First-principles data

Calculations on the reaction CH3N* → CH2N* + H* on Al-terminated D023-ZrAl3(110) with r2SCAN+rVV10//rev-vdW-DF2 (remark: not checked against measurements) yield a ΔE_rxn (species adsorbed separately) of 0.26 eV.